Simulation summary

clean Cu(111), Cl atom (bonded to 3 Cu of the surface) of reacted Si(nPr)Cl3 (split into C3H7Cl2Si (on Cu) and Cl (on Cu)), coverage = 1.14/nm2 by PBEsol ΔSCF on r2SCAN+rVV10 geometries (remark: its lab check passed, but had no case like this; other products may be lower) -> EB(Cl 2p3/2) (EF = 0, calibrated to one experimental line) 198.38 eV
amorphous InGaZnO₄ surface at a coverage of 6.9 OH per nm², Cl atom (bonded to Ga of the surface) of reacted SiH2Cl2 (split into ClH2Si (on O) and Cl (on Ga)), coverage = 0.86/nm2 by PBEsol ΔSCF on r2SCAN+rVV10 geometries (remark: its lab check passed, but had no case like this; one small patch, and a learned potential made the glass; the surface is metastable, as it has a lower form; other products may be lower) -> Cl 2p3/2 XPS binding energy referred to the vacuum level of the surface before adsorption and calibrated to a single measured peak 203.48 eV
amorphous HfO₂ surface at a coverage of 6.7 OH per nm², Cl atom (bonded to Hf of the surface) of reacted HCl (split into Cl (on Hf) and H (on O)), coverage = 0.84/nm2 by r2SCAN ΔSCF on r2SCAN+rVV10 geometries (remark: its lab check passed, but had no case like this; one small patch, and a learned potential made the glass; other products may be lower) -> Cl 2p3/2 XPS binding energy referred to the vacuum level of the surface before adsorption and calibrated to a single measured peak 202.97 eV
gaseous trichloro(propyl)silane (Si(nPr)Cl3), Cl atom (bonded to Si; one of 3 alike), isolated molecular species by HSE06 ΔSCF on r2SCAN+rVV10 geometries -> Cl 2p3/2 binding energy (referenced to the vacuum level, calibrated to one measured line) 206.15 eV, Cl 2p3/2 BE shift (reference: Cl attached to H in HCl vapor) -1.24 eV
NH₂/H-terminated Si(100)-(2×1) (one of each per dimer, all NH₂ on the same side of the dimer row), Cl atom (bonded to Si; Cl-Si 2.18 Å) of intact adsorbed SiH2Cl2, coverage = 0.85/nm2 by r2SCAN ΔSCF on r2SCAN+rVV10 geometries (remark: its lab check passed, but had no case like this; at best metastable, as a reacted form is lower) -> Cl 2p3/2 XPS binding energy referred to the vacuum level of the surface before adsorption and calibrated to a single measured peak 202.73 eV
SiO₂ (amorphous, Si-CH₃ coverage 4.1 nm⁻²), Cl atom (bonded to Hf; Cl-Hf 2.40 Å; one of 2 alike) of intact adsorbed HfCl4, coverage = 0.69/nm2 by PBEsol ΔSCF on r2SCAN+rVV10 geometries (remark: its lab check passed, but had no case like this; one small patch, and a learned potential made the glass; at best metastable, as a reacted form is lower) -> Cl 2p3/2 XPS binding energy referred to the vacuum level of the surface before adsorption and calibrated to a single measured peak 203.21 eV
(0001)-oriented β-Si₃N₄ with surface concentrations of 6.0 × 10¹⁴ NH₂/cm² and 6.0 × 10¹⁴ NH/cm², Cl atom (in AlClH2N; bonded to Al; accepting an H bond from N) of the adsorbed product of the step N-AlMeCl* + NH3 → N-AlCl(NH2)* + CH4 (earlier: AlMe2Cl monomer binds at N-H and loses Me as CH4), coverage = 0.67/nm2 by HSE06 ΔSCF on r2SCAN+rVV10 geometries (remark: its lab check passed, but had no case like this; the product may have lower forms) -> Cl 2p3/2 XPS binding energy referred to the vacuum level of the surface before adsorption and calibrated to a single measured peak 202.51 eV
bare, unpassivated NiSi(010) (space group No. 62, Pnma setting, b shortest), Cl atom (in Cl3Ta; bonded to Ta) of reacted TaCl5 (split into Cl3Ta (on Ni and Si) and 2 × Cl (on Si)), coverage = 0.89/nm2 by PBEsol ΔSCF on r2SCAN+rVV10 geometries (remark: its lab check passed, but had no case like this; the thin slab distorts; the surface is metastable, as it has a lower form; other products may be lower) -> EB(Cl 2p3/2) (EF = 0, calibrated to one experimental line) 198.81 eV
p(2×2)-O/Ir(111) (0.25 ML, fcc hollow), Cl atom (bonded to Ta; Cl-Ta 2.28 Å; one of 2 alike) of intact adsorbed TaCl5, coverage = 0.98/nm2 by PBEsol ΔSCF on r2SCAN+rVV10 geometries (remark: its lab check passed, but had no case like this; at best metastable, as a reacted form is lower; a bond of the surface opens) -> EB(Cl 2p3/2) (EF = 0, calibrated to one experimental line) 198.23 eV
Ru(0001) slab with an ordered (2×2) overlayer of O adatoms in threefold hcp positions (¼ monolayer), Cl atom (bonded to Ta, and to Ru of the surface; one of 2 alike) of intact adsorbed TaCl5, coverage = 0.99/nm2 by RPBE ΔSCF on r2SCAN+rVV10 geometries (remark: its lab check passed, but had no case like this) -> EB(Cl 2p3/2) (EF = 0, calibrated to one experimental line) 198.82 eV
clean Mo(110), Cl atom (bonded to Ta, and to 2 Mo of the surface; one of 2 alike) of intact adsorbed TaCl5, coverage = 0.89/nm2 by RPBE ΔSCF on r2SCAN+rVV10 geometries (remark: its lab check passed, but had no case like this; at best metastable, as a reacted form is lower) -> EB(Cl 2p3/2) (EF = 0, calibrated to one experimental line) 199.19 eV
clean m-ZrO₂(-111), Cl atom (bonded to 2 Zr of the surface; one of 2 alike) of the adsorbed product of the step HfCl3* → HfCl2* + Cl* (earlier: HfCl4 dissociates at its bond to Cl), coverage = 0.75/nm2 by r2SCAN ΔSCF on r2SCAN+rVV10 geometries (remark: its lab check passed, but had no case like this; the product may have lower forms) -> Cl 2p3/2 XPS binding energy referred to the vacuum level of the surface before adsorption and calibrated to a single measured peak 203.17 eV
hydroxylated hexagonal La2O3(0001), with 10.0 OH per nm², Cl atom (in ClMoO2; bonded to Mo) of the adsorbed product of the step O-H* + MoO2Cl2 → O-MoO2Cl* + HCl, coverage 0.83 per nm² by PBEsol ΔSCF on r2SCAN+rVV10 geometries (remark: its lab check passed, but had no case like this; one of several forms of this termination; the surface is metastable, as it has a lower form; the product may have lower forms; a little less sure, as it converged slowly) -> Cl 2p3/2 XPS binding energy referred to the vacuum level of the surface before adsorption and calibrated to a single measured peak 202.36 eV
bare Al(111), Cl atom (in ClMoO2; bonded to Mo) of the adsorbed product of the step MoO2Cl2 → MoO2Cl* + Cl*, coverage 0.91 per nm² by r2SCAN ΔSCF on r2SCAN+rVV10 geometries (remark: its lab check passed, but had no case like this; not fully relaxed in its magnetic state; the product may have lower forms) -> EB(Cl 2p3/2) (EF = 0, calibrated to one experimental line) 198.05 eV
clean α-Al₂O₃(0001), Cl atom (bonded to Ta, and to Al of the surface; one of 3 alike) of intact adsorbed TaCl5, coverage = 0.73/nm2 by HSE06 ΔSCF on r2SCAN+rVV10 geometries (remark: its lab check passed, but had no case like this) -> Cl 2p3/2 XPS binding energy referred to the vacuum level of the surface before adsorption and calibrated to a single measured peak 204.79 eV
clean c-TaN(100) with a distorted structure, Cl atom (bonded to Ta of the surface) of reacted HCl (split into Cl (on Ta) and H (on Ta)), coverage = 0.65/nm2 by r2SCAN ΔSCF on r2SCAN+rVV10 geometries (remark: its lab check passed, but had no case like this; the thin slab distorts; the surface is metastable, as it has a lower form; the slab is probably too thin, so it may be 0.4 eV off; other products may be lower) -> EB(Cl 2p3/2) (EF = 0, calibrated to one experimental line) 198.43 eV